{"compound": "monoclinic Ca6SeTe4S", "space_group": "C2/m", "method": "hybrid DFT (HSE06)", "energy of mixing from Ca6SeTe5 and Ca6SeS5 in the C2/m structure [meV/atom]": 27.09}